Calculated properties

- BaCuGa in P4/nmm, on the lattice of BaPdGa: HISS average DOS within approximately ±0.2 eV of the Fermi level 0.763 states/eV per atom
- HfMo3C4 in Cmmm: hybrid DFT (HSE06) average DOS within approximately ±0.2 eV of the Fermi level 0.417 states/eV per atom, VRH shear modulus G 207.1 GPa, E_Hill 516.6 GPa, Poisson's ratio from the Hill-averaged bulk and shear moduli 0.247, longitudinal sound velocity v_l (polycrystalline) 7.823 km s⁻¹, S-wave velocity of the polycrystalline material 4.535 km s⁻¹
- BaAg₂P₂ in I4/mmm, keeping the BaCu₂P₂ lattice: DFT (r2SCAN) average DOS within approximately ±0.2 eV of the Fermi level 0.461 states/eV per atom, isotropically averaged Drude plasma energy 4.230 eV, ω_p (basal plane) 4.370 eV, bare c-axis plasma frequency ω_p,c 3.933 eV, direction-averaged resistivity scaling figure of merit (ρ_0λ) 14.78 10⁻¹⁶ Ω m², basal-plane resistivity scaling figure of merit (ρ_0λ) 14.09 10⁻¹⁶ Ω m²
- LaCo₂B₂ in I4/mmm, -3% isotropic strain within the (001) plane: BEEF-vdW average DOS within approximately ±0.2 eV of the Fermi level 0.492 states/eV per atom, isotropically averaged Drude plasma energy 3.811 eV, ω_p (basal plane) 3.579 eV, bare c-axis plasma frequency ω_p,c 4.238 eV, direction-averaged resistivity scaling figure of merit (ρ_0λ) 13.38 10⁻¹⁶ Ω m², basal-plane resistivity scaling figure of merit (ρ_0λ) 14.66 10⁻¹⁶ Ω m²
- NbRuNiAl in F4̄3m: DFT (r2SCAN) average DOS within approximately ±0.2 eV of the Fermi level 0.927 states/eV per atom, Fermi velocity averaged over the Fermi surface 2.958 10⁵ m/s
- LuAuSi in P6₃/mmc: WC (remark: doubtful) average DOS within approximately ±0.2 eV of the Fermi level 0.353 states/eV per atom
- Pd₃HfSe₅ in R3: DFT-PBEsol average DOS within approximately ±0.2 eV of the Fermi level 0.270 states/eV per atom, VRH shear modulus G 35.10 GPa, E_Hill 94.13 GPa, elastic modulus C11 163.2 GPa, elastic modulus C12 79.31 GPa, elastic modulus C13 83.86 GPa
- Nb₂MoRu in Fm3̄m: WC average DOS within approximately ±0.2 eV of the Fermi level 0.541 states/eV per atom, Fermi velocity averaged over the Fermi surface 3.570 10⁵ m/s
- PdIrGe in P4/nmm: DFT (LDA) average DOS within approximately ±0.2 eV of the Fermi level 0.693 states/eV per atom
- TaRuCoAl in P4mm: DFT (r2SCAN) average DOS within approximately ±0.2 eV of the Fermi level 0.503 states/eV per atom, Fermi velocity averaged over the Fermi surface 3.151 10⁵ m/s, isotropically averaged Drude plasma energy 3.590 eV, ω_p (basal plane) 4.216 eV, direction-averaged resistivity scaling figure of merit (ρ_0λ) 15.08 10⁻¹⁶ Ω m², basal-plane resistivity scaling figure of merit (ρ_0λ) 10.93 10⁻¹⁶ Ω m²
- TiFe₂Co₂Au in Imm2, +1% isotropic strain within the (001) plane: rev-vdW-DF2 (remark: doubtful) average DOS within approximately ±0.2 eV of the Fermi level 0.802 states/eV per atom, spin polarization near the Fermi level -43.95 %, largest local spin magnetic moment μ_spin 2.299 μB
- AgY₂ScC in P4/mmm, keeping the MgY₂ScC lattice: OFR2 average DOS within approximately ±0.2 eV of the Fermi level 1.142 states/eV per atom
- Cs₂CuPbF₆ in Fm3̄m, keeping the Cs₂AgPbF₆ lattice: LDA+U average DOS within approximately ±0.2 eV of the Fermi level 0.367 states/eV per atom, spin polarization near the Fermi level -100 %, largest local spin magnetic moment μ_spin 0.686 μB
- CuAl2-type In2Cu in I4/mcm, +3% shear strain between [001] and [100]: DFT (r2SCAN) average DOS within approximately ±0.2 eV of the Fermi level 0.359 states/eV per atom, strain energy per atom 0.860 meV/atom, τ 0.604 GPa
- WS2 in P63mc: optB86b-vdW average DOS within approximately ±0.2 eV of the Fermi level 0.399 states/eV per atom
- FePtNi in I4mm, +0.8% isotropic strain within the (110) plane: SCAN average DOS within approximately ±0.2 eV of the Fermi level 0.690 states/eV per atom, Fermi velocity averaged over the Fermi surface 4.635 10⁵ m/s, spin polarization near the Fermi level -53.81 %, largest local spin magnetic moment μ_spin 3.169 μB